Calculated properties

r²SCAN disordered spins predicts that Fe₂Mo₃N₆ [P3̄1m] (transition: Curie) has a mean-field Curie temperature from disordered local moments of 236 K.
PBE disordered spins, mean field predicts that Co2FeGa [Fm-3m] (transition: Curie) has a mean-field Curie temperature from disordered local moments of 1225 K.
r²SCAN disordered spins, mean field predicts that LaMn2AcO6 [R32] (transition: Curie) has a mean-field Curie temperature from disordered local moments of 1201 K.
r²SCAN disordered spins, mean field predicts that rhombohedral Th₂Co₁₇ (transition: Curie) has a mean-field Curie temperature from disordered local moments of 1926 K.
PBE disordered spins, mean field gives FeB-type MnB [Pnma] (transition: Curie) a mean-field Curie temperature from disordered local moments of 781 K.